DFT results

[PBEsol] CuSc2CrO6 [C2/m] (remark: doubtful): volume = 10.6 Å³/atom
[LDA] BaSrO4 [Cmmm], +0.5% biaxial strain in the (100) plane (remark: without LO-TO splitting): highest Γ-point phonon frequency = 952 cm⁻¹
[PBEsol+SOC] CdNiC2O6 [R-3], +2% biaxial strain in the (0001) plane: net spin moment = 0.20 μB/atom
[r2SCAN] Li2TlNO4 [I-42m] (remark: without LO-TO splitting): highest Γ-point phonon frequency = 885 cm⁻¹
[rMS-RPBEl] TiMo2B4 [Immm]: volume = 9.6 Å³/atom
[PBEsol] Cu2Te2S [C2/m], +1.5% biaxial strain in the (001) plane: D(E) averaged from about 0.2 eV below to about 0.2 eV above EF = 0.445 states/eV per atom, E(ε) − E(0) = 1.378 meV/atom, direction-averaged in-plane stress σip (positive for tension) = 0.677 GPa
[MS-PBEl] gallium antimonide [Pa-3]: D(E) averaged from about 0.4 eV below to about 0.4 eV above EF = 0.187 states/eV per atom
[PET-OMat-S (machine-learned potential)] In4AlGaN6 [Pm], -1% uniaxial strain along [100]: E(ε) − E(0) = 0.839 meV/atom, uniaxial stress (tension positive) = -1.856 GPa
[PBEsol] Co5Al4Si [P4/mmm]: volume = 11.1 Å³/atom
[HSE06] rock salt cadmium selenide, -1% biaxial strain in the (001) plane (remark: doubtful): calculated lowest direct bandgap = 2.014 eV; vs experiment: unstrained CdSe (P63mc): band gap = 1.8 eV (295 K)
[PET-OMat-S (machine-learned potential)] PdCu4In [Cmmm]: volume = 14.1 Å³/atom
[r2SCAN] MgCdSe2 [R3m]: calculated lowest direct bandgap = 1.724 eV
[HSE06] Ga2SbSe [P4/mmm]: bulk modulus K = 66 GPa
[HSE06] InGa4P2As3 [R3m]: electron effective mass m* = 0.08 m_0
[LDA] iodine [P2/c], +1% biaxial strain in the (001) plane: calculated electronic band gap = 0.60 eV; vs experiment: unstrained I (Cmce): band gap = 1.3 eV
[PBEsol] Ta2PtTi3 [R-3m]: bulk modulus K = 185 GPa
[rSCAN] V4PdZn [P4/mmm], on the lattice of V4NiZn: D(E) averaged from about 0.2 eV below to about 0.2 eV above EF = 0.902 states/eV per atom
[r2SCAN] NaGaH [R-3m]: calculated electronic band gap = 0.00 eV
[TM] MgYAuGa [F-43m], +2% uniaxial strain along [110]: volume = 20.1 Å³/atom
[r²SCAN+D3(BJ)] MgAs2O6 [C2/m]: frequency of the lowest Γ-point optical mode (negative values denote imaginary frequencies) = 100.4 cm⁻¹, average ε∞ = 3.218, long-wavelength refractive index n∞ averaged over polarisation directions = 1.794
[r²SCAN+D3(BJ)-ATM] CaAl2Ga2O7 [P-1]: electron effective mass m* = 0.41 m_0
[SG4] GaIn4As3P2 [R3m]: volume = 25.9 Å³/atom
[HSE06] SiGe3S4Se4 [P1]: theoretical density = 3.643 g/cc, mean nearest-neighbour (NN) spacing = 2.236 Å, unit cell dimension a = 6.184 Å, unit-cell edge length b = 6.188 Å, unit-cell parameter c = 8.264 Å, mean nearest-neighbour (NN) distance of germanium for a coordination number of 4 = 2.299 Å
[HSE06] Sr8CoIrAu2 [I4/mmm]: calculated electronic band gap = 0.00 eV